Calculated properties

Crystal  Symmetry  System  Method  Remark  Result  measured
zincblende BeSe  -  -  HSE06  -  unit-cell parameter a 5.144 Å  a = 5.148 Å (zinc blende, 298 K)
Lu<sub>5</sub>Sn<sub>3</sub>  No. 193  titanium dopant on a lutetium site (8-fold site), 10% Ti substitution  PBEsol  -  unit-cell parameter a 8.591 Å; lattice constant c 6.145 Å; average of the 8 shortest interatomic distances from the doping site 3.002 Å; atomic volume change ΔΩ/Ω<sub>0</sub> -3.243 %  -
KNbO<sub>3</sub>  No. 6  zinc dopant on a niobium site, sublattice concentration 1/8  PBEsol  -  unit-cell parameter a 3.996 Å; b-axis lattice constant 3.996 Å; lattice constant c 4.024 Å; average of the 6 shortest interatomic distances from the doping site 2.070 Å; atomic volume change ΔΩ/Ω<sub>0</sub> -0.116 %  -
La<sub>2</sub>Mo<sub>2</sub>C<sub>3</sub>  No. 12  -  r2SCAN  -  unit-cell parameter a 12.45 Å; b-axis lattice constant 3.482 Å; lattice constant c 6.004 Å; theoretical density 7.250 g/cc; avg. NN distance r<sub>NN</sub> 2.220 Å; β angle of the conventional unit cell 117.1 °  -
MgV<sub>2</sub>O<sub>4</sub>  No. 141  bismuth dopant on a magnesium site, sublattice concentration 1/4  r2SCAN  not the ground state  unit-cell parameter a 6.027 Å; lattice constant c 8.531 Å; average of the 4 shortest interatomic distances from the doping site 2.195 Å; atomic volume change ΔΩ/Ω<sub>0</sub> 4.922 %  -
Ga<sub>6</sub>PAs<sub>5</sub>  No. 8  -  r2SCAN  -  unit-cell parameter a 6.894 Å; b-axis lattice constant 11.94 Å; lattice constant c 6.893 Å; theoretical density 5.115 g/cc; avg. NN distance r<sub>NN</sub> 2.414 Å; β angle of the conventional unit cell 109.5 °  -
YSi2  P6/mmm  Sn substituting for Si, 1 in 16  r2SCAN  -  unit-cell parameter a 4.132 Å; lattice constant c 4.004 Å; average of the 3 shortest interatomic distances from the doping site 2.576 Å; atomic volume change ΔΩ/Ω<sub>0</sub> 3.111 %  -
Ag<sub>3</sub>Cu<sub>7</sub>  No. 99  -  r2SCAN  -  unit-cell parameter a 2.760 Å; lattice constant c 17.37 Å; theoretical density 9.647 g/cc; avg. NN distance r<sub>NN</sub> 2.570 Å; separation of the closest pair of atoms 2.471 Å  -
Cr3Si-type Nb<sub>3</sub>Si  -  cadmium dopant on a niobium site, sublattice concentration 1/24  r2SCAN  -  unit-cell parameter a 5.109 Å; average of the 14 shortest interatomic distances from the doping site 3.025 Å; atomic volume change ΔΩ/Ω<sub>0</sub> 0.603 %  -
Hf<sub>4</sub>Co<sub>7</sub>Ge<sub>6</sub>  No. 229  cadmium dopant on a germanium site, 16.7% Cd substitution  r2SCAN  -  unit-cell parameter a 7.841 Å; average of the 5 shortest interatomic distances from the doping site 2.646 Å; atomic volume change ΔΩ/Ω<sub>0</sub> 2.406 %  -
Ta<sub>2</sub>NbIr  No. 131  -  r2SCAN  -  unit-cell parameter a 5.160 Å; lattice constant c 5.110 Å  -
LaMn<sub>6</sub>Sn<sub>4</sub>Ge<sub>2</sub>  No. 191  -  PBEsol  -  unit-cell parameter a 5.320 Å; lattice constant c 8.663 Å; theoretical density 8.514 g/cc; avg. NN distance r<sub>NN</sub> 2.649 Å; separation of the closest pair of atoms 2.549 Å  -
cubic TiO  -  -  r2SCAN  -  unit-cell parameter a 4.268 Å; theoretical density 5.458 g/cc; avg. NN distance r<sub>NN</sub> 2.134 Å; average distance between O and its 6 nearest neighbours 2.134 Å  a = 4.17 Å (rock-salt, stoichiometric, about 15% of Ti and O sites vacant), density = 4.93 g/cm³ (NaCl structure, about 16% of lattice sites vacant)
B-type Sc<sub>2</sub>O<sub>3</sub>  No. 12  chromium dopant on a scandium site (site 3 of 3), sublattice concentration 1/12  HSE06  -  unit-cell parameter a 13.18 Å; b-axis lattice constant 3.170 Å; lattice constant c 7.947 Å; average of the 6 shortest interatomic distances from the doping site 2.023 Å; atomic volume change ΔΩ/Ω<sub>0</sub> -1.533 %  -
cubic BAs  F-43m  In substituting for B, 1 in 27  r2SCAN  -  unit-cell parameter a 4.841 Å; average of the 4 shortest interatomic distances from the doping site 2.401 Å; atomic volume change ΔΩ/Ω<sub>0</sub> 3.473 %  -
In<sub>2</sub>Al<sub>3</sub>P<sub>3</sub>Sb<sub>2</sub>  No. 160  -  r2SCAN  -  unit-cell parameter a 4.175 Å; lattice constant c 51.64 Å  -
Sc2InN  Cmcm  -  r2SCAN  -  unit-cell parameter a 3.271 Å; b-axis lattice constant 18.23 Å; lattice constant c 4.521 Å  -
Ga<sub>8</sub>Te<sub>3</sub>S<sub>5</sub>  No. 1  -  rVV10  -  unit-cell parameter a 3.864 Å; b-axis lattice constant 6.673 Å; lattice constant c 16.59 Å  -
Pd2Sn4Sb  R-3m  Co substituting for Pd, 1 in 8  r2SCAN  -  unit-cell parameter a 4.504 Å; lattice constant c 28.39 Å; average of the 8 shortest interatomic distances from the doping site 2.704 Å; atomic volume change ΔΩ/Ω<sub>0</sub> -1.540 %  -
BaHgSe<sub>2</sub>  No. 26  cadmium dopant on a mercury site (3-fold site), 6.25% Cd substitution  HSE06  -  unit-cell parameter a 4.403 Å; b-axis lattice constant 15.05 Å; lattice constant c 7.688 Å; average of the 3 shortest interatomic distances from the doping site 2.633 Å; atomic volume change ΔΩ/Ω<sub>0</sub> -0.046 %  -
La2NiO4  Cmce  Pb substituting for La, 12.5% Pb  PBEsol  -  unit-cell parameter a 5.352 Å; b-axis lattice constant 12.62 Å; lattice constant c 5.355 Å; average of the 8 shortest interatomic distances from the doping site 2.702 Å; atomic volume change ΔΩ/Ω<sub>0</sub> -0.291 %  -
CaMgAl<sub>4</sub>  No. 216  cadmium dopant on an aluminum site, 6.25% Cd substitution  r2SCAN  -  unit-cell parameter a 7.850 Å; average of the 6 shortest interatomic distances from the doping site 2.834 Å; atomic volume change ΔΩ/Ω<sub>0</sub> 1.173 %  -
RhSbSe<sub>4</sub>  -  phosphorus dopant on a selenium site (next to 1 Rh and 2 Sb) in a sheet, sublattice concentration 1/24  r2SCAN  -  unit-cell parameter a 3.752 Å; b-axis lattice constant 6.474 Å; thickness between the outermost atoms 3.063 Å; average of the 3 shortest interatomic distances from the doping site 2.472 Å; change in the in-plane area per atom 0.277 %  -
Cu2CdSiSe4  Pmn21  Te substituting for Cu, 1 in 8  HSE06  -  unit-cell parameter a 8.170 Å; b-axis lattice constant 6.904 Å; lattice constant c 6.687 Å; atomic volume change ΔΩ/Ω<sub>0</sub> 3.507 %  -